DFT results

Calculations on indium gallium aluminum nitride (InGaAlN₃) in No. 156 (-1.6% biaxial strain in the (0001) plane) with DFT-PBE yield a total energy per atom referenced to zero strain of 7.858 meV/atom and an average in-plane stress (σ_xx + σ_yy)/2 (tensile > 0) of -5.878 GPa. Calculations on cubic BaF2 in Fm-3m (-3% biaxial strain in the (111) plane) with RPBE yield a total energy per atom referenced to zero strain of 10.65 meV/atom and an average in-plane stress (σ_xx + σ_yy)/2 (tensile > 0) of -2.853 GPa. With CHGNet 0.3.0+D3(BJ) (machine-learned potential), we obtain for wurtzite GaN in P63mc (-0.75% biaxial strain in the (0001) plane) a total energy per atom referenced to zero strain of 1.133 meV/atom and an average in-plane stress (σ_xx + σ_yy)/2 (tensile > 0) of -2.377 GPa. Calculations on sphalerite (ZnS) (-2% biaxial strain in the (001) plane) with Stillinger-Weber (force field) yield a total energy per atom referenced to zero strain of 5.176 meV/atom and an average in-plane stress (σ_xx + σ_yy)/2 (tensile > 0) of -2.325 GPa. With DFT-r2SCAN, we obtain for AlB₂N₂P in No. 156 (-3% biaxial strain in the (0001) plane, other dimensions held) a total energy per atom referenced to zero strain of 29.45 meV/atom and an average in-plane stress (σ_xx + σ_yy)/2 (tensile > 0) of -17.17 GPa. With DFT-PBE, we obtain for ordered Mg₀.₇₅Zn₀.₂₅O in No. 221 (-1% biaxial strain in the (001) plane) a total energy per atom referenced to zero strain of 1.907 meV/atom and an average in-plane stress (σ_xx + σ_yy)/2 (tensile > 0) of -2.991 GPa. With DFT-PBEsol, we obtain for α-quartz SiO2 in P3121 (+2% biaxial strain in the (0001) plane) a total energy per atom referenced to zero strain of 1.629 meV/atom and an average in-plane stress (σ_xx + σ_yy)/2 (tensile > 0) of 1.381 GPa. Calculations on zinc-blende Si₀.₅Ge₀.₅ in No. 216 (-0.8% biaxial strain in the (001) plane) with Tersoff (force field) yield a total energy per atom referenced to zero strain of 1.317 meV/atom and an average in-plane stress (σ_xx + σ_yy)/2 (tensile > 0) of -1.250 GPa. Calculations on hexagonal LiO in P63/mmc (+3% biaxial strain in the (11-20) plane, other dimensions held) with AM05 yield a total energy per atom referenced to zero strain of 6.994 meV/atom and an average in-plane stress (σ_xx + σ_yy)/2 (tensile > 0) of 4.400 GPa. With PET-OMat-S (machine-learned potential), we obtain for rock-salt CaS (-0.8% biaxial strain in the (111) plane) a total energy per atom referenced to zero strain of 1.100 meV/atom and an average in-plane stress (σ_xx + σ_yy)/2 (tensile > 0) of -0.946 GPa. With RPBE, we obtain for Mg2Si in Fm-3m (+3% uniaxial strain along [111]) a total energy per atom referenced to zero strain of 5.875 meV/atom and a tension-positive uniaxial stress of 2.782 GPa. Calculations on hcp Re (+2.4% biaxial strain in the (0001) plane) with PET-OMAD-S (machine-learned potential) yield a total energy per atom referenced to zero strain of 27.91 meV/atom and an average in-plane stress (σ_xx + σ_yy)/2 (tensile > 0) of 11.88 GPa. With SevenNet-l3i5 (machine-learned potential), we obtain for ordered Mg₀.₅Hg₀.₅S in No. 115 (-2% biaxial strain in the (001) plane) a total energy per atom referenced to zero strain of 2.842 meV/atom and an average in-plane stress (σ_xx + σ_yy)/2 (tensile > 0) of -0.924 GPa. With MACE-MPA-0+D3(BJ) (machine-learned potential), we obtain for cubic antiperovskite K₃AuO (-1.5% biaxial strain in the (001) plane, other dimensions held) a total energy per atom referenced to zero strain of 2.549 meV/atom and an average in-plane stress (σ_xx + σ_yy)/2 (tensile > 0) of -1.028 GPa. Calculations on L12 MgAg₃ in No. 221 (-1.6% biaxial strain in the (001) plane) with EAM (force field) yield a total energy per atom referenced to zero strain of 1.639 meV/atom and an average in-plane stress (σ_xx + σ_yy)/2 (tensile > 0) of -0.990 GPa. With optB88-vdW, we obtain for delafossite CuRhO₂ (-0.8% biaxial strain in the (0001) plane) a total energy per atom referenced to zero strain of 1.045 meV/atom and an average in-plane stress (σ_xx + σ_yy)/2 (tensile > 0) of -1.717 GPa. With DFT-PBE, we obtain for wurtzite CdS in P63mc (+0.5% biaxial strain in the (0001) plane) a total energy per atom referenced to zero strain of 0.031 meV/atom and an average in-plane stress (σ_xx + σ_yy)/2 (tensile > 0) of 0.466 GPa. Calculations on ruthenium oxide (RuO₂) in No. 136 (-0.5% uniaxial strain along [001]) with GFN1-xTB (tight binding) yield a total energy per atom referenced to zero strain of 0.267 meV/atom and a tension-positive uniaxial stress of -1.324 GPa. With SevenNet-l3i5 (machine-learned potential), we obtain for Sn2GeSi in P-4m2 (+1.2% biaxial strain in the (001) plane) a total energy per atom referenced to zero strain of 1.936 meV/atom and an average in-plane stress (σ_xx + σ_yy)/2 (tensile > 0) of 0.912 GPa. With GFN1-xTB (tight binding), we obtain for platinum sulfide (PtS) in No. 131 (-1.5% uniaxial strain along [001]) (remark: doubtful: it relaxed to a cell whose proportions differ from the given one's by over 8%) a total energy per atom referenced to zero strain of 1.037 meV/atom and a tension-positive uniaxial stress of -1.236 GPa. Calculations on ordered CdS₀.₅Te₀.₅ in No. 115 (+1.5% biaxial strain in the (001) plane) with PBE+D3(BJ) yield a total energy per atom referenced to zero strain of 1.368 meV/atom and an average in-plane stress (σ_xx + σ_yy)/2 (tensile > 0) of 0.564 GPa. With DFT-PBE, we obtain for zinc-blende AlP in No. 216 (+1% biaxial strain in the (001) plane) a total energy per atom referenced to zero strain of 1.586 meV/atom and an average in-plane stress (σ_xx + σ_yy)/2 (tensile > 0) of 1.234 GPa. Calculations on B₂AsSb in No. 115 (+3% biaxial strain in the (100) plane) with PET-OMat-S (machine-learned potential) yield a total energy per atom referenced to zero strain of 22.83 meV/atom and an average in-plane stress (σ_xx + σ_yy)/2 (tensile > 0) of 7.244 GPa. With DFT-PBEsol, we obtain for NiSi₃P₄ in No. 121 (-1.5% biaxial strain in the (001) plane) a total energy per atom referenced to zero strain of 4.398 meV/atom and an average in-plane stress (σ_xx + σ_yy)/2 (tensile > 0) of -2.728 GPa. Calculations on AuIn2 in Fm-3m (+1.6% biaxial strain in the (001) plane) with PET-OMat-S (machine-learned potential) yield a total energy per atom referenced to zero strain of 2.872 meV/atom and an average in-plane stress (σ_xx + σ_yy)/2 (tensile > 0) of 1.043 GPa. With DFT-PBE, we obtain for GaBAs₂ in No. 115 (-1% biaxial strain in the (001) plane) a total energy per atom referenced to zero strain of 2.016 meV/atom and an average in-plane stress (σ_xx + σ_yy)/2 (tensile > 0) of -1.764 GPa. With MACE-MPA-0 (machine-learned potential), we obtain for InAlO3 in R3m (+2.4% biaxial strain in the (0001) plane, other dimensions held) a total energy per atom referenced to zero strain of 15.74 meV/atom and an average in-plane stress (σ_xx + σ_yy)/2 (tensile > 0) of 8.859 GPa. Calculations on zinc-blende CdTe (-1% uniaxial strain along [111]) with PET-OMat-S+D3(BJ) (machine-learned potential) yield a total energy per atom referenced to zero strain of 0.376 meV/atom and a tension-positive uniaxial stress of -0.379 GPa. With GFN1-xTB (tight binding), we obtain for zinc-blende GaP in No. 216 (-0.8% biaxial strain in the (001) plane) a total energy per atom referenced to zero strain of 0.971 meV/atom and an average in-plane stress (σ_xx + σ_yy)/2 (tensile > 0) of -0.875 GPa. Calculations on zinc-blende ZnO (+2.4% biaxial strain in the (001) plane, other dimensions held) with DFT-PBEsol yield a total energy per atom referenced to zero strain of 11.62 meV/atom and an average in-plane stress (σ_xx + σ_yy)/2 (tensile > 0) of 6.534 GPa. With vdW-DF-cx, we obtain for ZB InP (+2% biaxial strain in the (110) plane, other dimensions held) a total energy per atom referenced to zero strain of 9.193 meV/atom and an average in-plane stress (σ_xx + σ_yy)/2 (tensile > 0) of 2.815 GPa. Calculations on CsAu in Pm-3m (+1% biaxial strain in the (001) plane) with rSCAN yield a total energy per atom referenced to zero strain of 0.506 meV/atom and an average in-plane stress (σ_xx + σ_yy)/2 (tensile > 0) of 0.228 GPa.